Calculated properties

According to PBEsol, Al<sub>5</sub>PAs<sub>4</sub> in Cm, No. 8 has a calculated largest gap near E<sub>F</sub> of 1.316 eV and a calculated gap between the highest occupied and lowest unoccupied levels of 1.316 eV. At the MACE-MPA-0 (machine-learned potential) level, Ta<sub>2</sub>W<sub>2</sub>CN<sub>3</sub> in P3m1, No. 156 shows a bulk elastic modulus of 350 GPa. At the PBEsol level, tantalum replacing titanium in Ti<sub>2</sub>WAl<sub>9</sub> in P4/mmm, No. 123 (1 of 4 replaced) shows a lattice parameter a of 3.972 angstrom, a c of 11.68 angstrom, an average bond length at the dopant site (12 nearest neighbors) of 2.814 angstrom and a relative change in volume per atom of 0.242 %. At the PW91 level, ferroelectric LiTaO<sub>3</sub> in R3c, No. 161 shows a largest normal-mode wavenumber at the simulation cell's Brillouin-zone center of 890.9 cm⁻¹. At the r²SCAN level, calcium replacing barium in Ba<sub>2</sub>HfZrO<sub>6</sub> in P4/mmm, No. 123 (1 of 6 replaced) shows a calculated largest gap near E<sub>F</sub> of 3.970 eV and a calculated gap between the highest occupied and lowest unoccupied levels of 3.970 eV. According to PET-MAD-S 1.6 (machine-learned potential), Mo<sub>2</sub>WAl in Imm2, No. 44 has a transverse wave speed c<sub>T</sub> in a polycrystalline solid of 3.154 km s⁻¹ and a Θ<sub>D</sub> (elastic) of 418.9 K. As measured, PbSe (Fm-3m) has an electron affinity of 4.2 eV. According to HSE06@PBE, the B1 PbSe (0 0 1) surface (film thickness 6.2 Å) has an electron affinity (EA) of 2.93 eV. In the lab, SnTe (Fm-3m) shows a formation enthalpy of -61.1 kJ/mol, or -0.317 eV/atom (cubic). According to rSCAN, rock-salt SnTe in Fm-3m, No. 225 (remark: doubtful: it includes the strain energy of another functional's geometry) has a heat of formation of -0.25 eV per atom. According to r²SCAN, chalcopyrite CdSiAs<sub>2</sub> has a bulk elastic modulus of 69 GPa. According to PBE, Tl<sub>2</sub>ZnCl<sub>4</sub> in P2<sub>1</sub>, No. 4 has a cell volume per atom of 32.0 Å³ per atom. At the PBEsol level, a (001) film of IrO2 (about 10 Å thick) shows a lattice parameter a of 4.479 angstrom and an average nearest-neighbor distance ⟨d<sub>NN</sub>⟩ of 1.919 angstrom. Experiment gives Bi (rhombohedral, R-3m) a vacancy formation energy of 0.35 eV. At the SevenNet-l3i5 (machine-learned potential) level, a neutral single vacancy in alpha-Bi (vs. pure elements, 32 atoms/cell) shows a formation energy E<sub>f</sub> of 0.88 eV. At the revPBE+D3(BJ) level, mercury replacing gallium (site 1 of 2) in In<sub>3</sub>Ga<sub>2</sub>AlP<sub>6</sub> in P3m1, No. 156 (1 of 6 replaced) (remark: doubtful) shows a total spin moment per cell of 0.326 Bohr magnetons and a largest single-site spin moment (m<sub>max</sub>) of 0.082 Bohr magnetons. According to PBE+D3(BJ), a freestanding sheet of Sb<sub>4</sub>AsTe<sub>4</sub>Br in Cm, No. 8 (1-layer slab) (remark: doubtful) has an ionization potential of 5.27 eV. Measurements on SiO2 (quartz, P3121) find a band gap of 9.0 eV (approximate). According to SCAN, alpha-cristobalite SiO2 in P41212 has a calculated bandgap energy of 5.98 eV. According to LDA, the GeSi<sub>5</sub> (0 1 0) surface in Imm2, No. 44 (5.8-Å-thick slab passivated with hydrogen) has an ionization potential of 4.84 eV.